According to LAK on r²SCAN geometries, an O atom (neighbours Ga at 1.89 Å (which has 4 O), Ga at 2.08 Å (5 O), In at 2.27 Å (6 O), In at 2.31 Å (4 O); 2.75 Å from the defect) at an O vacancy holding one H (charge 0; as H on metal; the missing O was bonded to 1 In, 1 Ga and 1 Zn; nearest metals Ga at 1.8 Å, Zn at 2.1 Å, In at 2.5 Å, Zn at 2.7 Å and Zn at 3.2 Å) in amorphous InGaZnO<sub>4</sub> (a-InGaZnO<sub>4</sub>) (remark: not checked against measurements; a learned potential made the glass; it may ionize in a larger cell; this form is never the stable one in HSE06) has a ¹⁷O Fermi contact term of -83.0 MHz, a smallest-magnitude principal value of the ¹⁷O hyperfine tensor of -74.0 MHz, a principal value of A(¹⁷O) with the second-largest magnitude of -74.0 MHz and a ¹⁷O hyperfine principal value (largest in magnitude) of -102 MHz.
At the LAK level, AgAuCd2 (Fm-3m) (r2SCAN structure) (remark: the lattice has imaginary phonons at 295 K in one or more functionals) shows an average Fermi velocity of 15.2 ×10⁵ m/s.
At the LDA level, perovskite BaTiO3 with 1 Sc for Ti and 1 Ta for Ti in 8 formula units (lowest arrangement found, stress-free, space group Cm, pseudocubic axes a ≤ b ≤ c) (remark: the same calculation in PBEsol on the r2SCAN+rVV10 structure missed its lab check) shows an ε<sub>∞</sub> along a of 5.90, an ε<sub>∞</sub> (E ∥ b) of 5.90 and a high-frequency dielectric constant along c of 5.68.
At the HSE06 (partly with r²SCAN force constants) + T-matrix and Boltzmann transport level, Mo on Ga's site in zinc-blende GaAs (F-43m) (charge -1, no free-carrier scattering, 1e20 defects/cm³, 300 K, relaxation-time approximation) (remark: the same calculation in r2SCAN missed its lab check on dopants that give free carriers; the defect's scattering is probably a little low; the change in the bonds probably reaches beyond the atoms calculated; from a small supercell, whose images affect the defect strongly) shows a frequency below which phonons contribute 50% of κ<sub>L</sub> of 1.7 THz and a MFP below which phonons contribute 50% of the lattice thermal conductivity of 220 nm.
At the ωB97M-V//ωB97X-D3(BJ) level, the gas-phase dissociation Co(allyl)(CO)2 → Co(CO)2 + allyl (remark: not checked against measurements) shows a dissociation energy at 0 K of 2.38 eV.
At the ωB97M-V//PBE0-D3(BJ) level, the gas-phase reaction [La(SiMe3)3]2 → 2 La(SiMe3)3 (remark: not checked against measurements) shows a dissociation enthalpy at 298 K of 338.9 kJ mol⁻¹, a Gibbs energy change on reaction at 298 K and 1 bar of 258 kJ mol⁻¹, a Gibbs energy change on reaction at 500 K and 1 bar of 203 kJ mol⁻¹ and a Gibbs energy change on reaction at 700 K and 1 bar of 150 kJ mol⁻¹.
According to r²SCAN, near-interface oxygen vacancy in a-Al<sub>2</sub>O<sub>3</sub>/a-InGaZnO<sub>4</sub> (2.5 Å deep in the a-InGaZnO<sub>4</sub> layer measured from interface 2, bonded to 1 Ga, 2 In and 1 Zn) (remark: one site in one model; one charge is only metastable; the glass itself may hold the carrier; a nearby site is lower; a lower state of another sort isn't counted; a lower structure may be missing; the same calculation in HSE06 missed its lab check) has a (+2/+1) charge transition level above the a-InGaZnO<sub>4</sub> VBM of 2.25 eV.
At the r²SCAN with a full core hole level, an O atom (of a hydroxyl; neighbours Zn at 2.06 Å (which has 5 O), Ga at 2.08 Å (5 O), In at 2.12 Å (6 O); H at 0.997 Å; 1.0 Å from the defect) at interstitial H (charge +1; as a hydroxyl; nearest metals Zn at 2.5 Å, Ga at 2.5 Å, In at 2.6 Å, Ga at 2.7 Å and In at 2.8 Å) in amorphous mixed oxide of indium, gallium and zinc in the atomic proportions 2:1:1 (1 eV broadening, energies calibrated against the measured ZnO peak) (remark: not checked against measurements; a learned potential made the glass) shows a σ<sub>peak</sub> (O K-edge absorption, 1st of 2 peaks) of 1.24 Mb and an O K-edge XAS peak cross-section (peak 2 of 2) of 1.30 Mb.